DFT results

aluminium nitride, defect pair of silicon substituting for aluminum and hafnium substituting for aluminum, charge +1, spin 1/2, about C1 symmetry, nucleus: Al with 4 N at 1.87 to 1.90 Å, 3.03 Å from the atom with the most spin / r2SCAN on HSE06 geometries (remark: sensitive to the k-mesh; the isotropic part lacks core polarization) / a_iso(²⁷Al) 40.3 MHz / ²⁷Al dipolar hyperfine coupling b (A∥ = a_iso + 2b) -0.38 MHz
alpha-aluminum(III) oxide in R-3c, defect pair of zirconium substituting for aluminum and germanium substituting for aluminum, charge -1, spin 1/2, about C3 symmetry, nucleus: Al with 6 O at 1.85 to 1.98 Å, 4.75 Å from the atom with the most spin, mean of 3 alike / DD-PBE0 on HSE06 geometries (remark: the isotropic part lacks core polarization) / a_iso(²⁷Al) 4.31 MHz / ²⁷Al dipolar hyperfine coupling b (A∥ = a_iso + 2b) 0.33 MHz